DFT results

[HSE06] (001)-oriented PtBa4P surface in C2/c, No. 15, 6.3 Å film: E_vac − EF = 2.28 eV
[HSE06] CaCoGa4 in Pmma, (001) surface, 13.5 Å film: calculated bandgap = 0.00 eV
[r2SCAN+D4] HgCaSrP2 in Cmc21, No. 36: average volume per atom = 24.6 Å3/atom
[vdW-DF2] δ-WN in P-6m2, La substituting for W, 1 in 18: density of states within about 0.4 eV of the Fermi energy = 0.269 states/eV per atom
[DD-r2SCANH] Cd5HgTe6 in R3, neutral Te vacancy (site 4 of 4), 24-atom cell: calculated widest DOS gap near the Fermi level EF = 1.689 eV, calculated energy of the lowest unoccupied state relative to the highest occupied state = 1.689 eV
[r2SCAN] AuIr3Ca2Ge4 in P-4m2, No. 115, neutral interstitial xenon atom, 30-atom cell: maximum host-atom displacement Δr_max = 1.404 Å
[HSE06] (001)-oriented CuZrGe surface in Pnma, No. 62, 11.0 Å film: density of states within about 0.2 eV of the Fermi energy = 0.432 states/eV per atom
[r2SCAN] Nb5Al in Cmmm, (010) surface, 20.4 Å film: specific surface energy = 2.55 J m⁻²
[GAM] Cu2Ni3Co in P4mm, No. 99: density of states within about 0.2 eV of the Fermi energy = 1.173 states/eV per atom, spin polarization P close to the Fermi level = -75.60 %, largest on-site spin moment = 1.863 Bohr magnetons
[PBEsol] CrB, (100) thin film, about 9 Å thick, with W for the outermost Cr: E_vac − EF = 5.02 eV
[HSEsol] Ti2PBi in P63/mmc, No. 194, tellurium-on-phosphorus substitution, 1 in 8: density of states within about 0.4 eV of the Fermi energy = 0.346 states/eV per atom
[HSE06] Mo3CoNi2Si3 in Imm2, (010) surface, 6.1 Å film (remark: doubtful: it includes the strain energy of another functional's geometry): specific surface energy = 1.99 J m⁻²
[PBEsol] VSrP2O8 in C2/m, No. 12, neutral oxygen-site vacancy (site 3 of 3), 48-atom cell: net spin magnetic moment per cell = 4 Bohr magnetons, largest on-site spin moment = 0.835 Bohr magnetons
[HSE06] Al4GaInSb2As4 in Cm, No. 8: average distance from Sb to its 4 nearest neighbors = 2.640 Å, average distance from As to its 4 nearest neighbors = 2.521 Å
[PBEsol] (100)-oriented ordered In0.2Al0.8As0.6Sb0.4 surface in Imm2, No. 44, 8.4 Å film: specific surface energy = 0.65 J m⁻²
[r2SCAN+D3(BJ)] Fr2Se3 in Cmc21, No. 36: ΔEf = -0.95 eV per atom
[HSE06] SrLaAsS in R3m: calculated Eg (direct) = 1.631 eV
[r2SCAN] (100)-oriented IrSi surface in P21/c, No. 14, 12.6 Å film: specific surface energy = 1.76 J m⁻²
[r2SCAN] FeCu3Se4 in P-43m, No. 215: a = 5.524 Å
[HSE06] Zn2TlCsSb2 in P-3m1, No. 164: a = 4.565 Å, length of lattice vector c = 11.09 Å, density = 5.907 g/cm³, average nearest-neighbor distance = 3.021 Å, smallest interatomic separation = 2.638 Å
[optPBE-vdW] Sn3GeSi10 in Cm, Bi substituting for Si (site 9 of 10), 1 in 50 (remark: doubtful: it includes the strain energy of another functional's geometry): substitutional energy = 1.46 eV
[r2SCAN] (001)-oriented CoHf3Ge2 surface in Pnma, No. 62, 10.3 Å film: specific surface energy = 1.91 J m⁻²
[r2SCAN] MoP2 in Cmc21, No. 36, silver-on-molybdenum substitution, 8.33% Ag: a = 3.165 Å, lattice parameter b = 11.28 Å, length of lattice vector c = 5.035 Å, mean distance between the dopant and its 7 nearest neighbours = 2.609 Å, change in cell volume per atom = 1.546 %
[PBEsol] (100)-oriented AlWO4 surface in Cmmm, No. 65, 15.9 Å film: specific surface energy = 2.35 J m⁻²
[evGW0@r2SCAN] BiSr2CsO5 in Immm, No. 71: median energy of optical transitions = 10.13 eV
[SG4] ZnRuZr2 in P4/mmm, No. 123, platinum-on-ruthenium substitution, 1 in 8: density of states within about 0.4 eV of the Fermi energy = 0.635 states/eV per atom
[HISS] Sn3ZrS7Se in Pm, No. 6, atomically thin sheet, 2 layers: calculated bandgap = 1.50 eV
[v2-sregTM] PdCa3Ba in Pm-3m, No. 221, neutral palladium-site vacancy, 40-atom cell: density of states within about 0.4 eV of the Fermi energy = 0.942 states/eV per atom
[mBEEF] AlGa2Pt4Sr in R-3m, No. 166, calcium-on-strontium substitution, 1 in 4: density of states within about 0.4 eV of the Fermi energy = 0.357 states/eV per atom
[SevenNet-0 (machine-learned potential)] BiCs2F6 in Fm-3m, No. 225: average volume per atom = 24.8 Å3/atom
[PBEsol+DMFT] (100)-oriented MnSn2Te4 surface in C2/m, No. 12, 13.5 Å film: maximum long-time d-shell magnetic moment in the paramagnetic phase = 3.762 Bohr magnetons, largest instantaneous d-shell moment m_inst = 3.882 Bohr magnetons
[TM] InKS in Cmcm, No. 63, selenium-on-sulfur substitution, 1 in 12: calculated energy of the lowest unoccupied state relative to the highest occupied state = 0.000 eV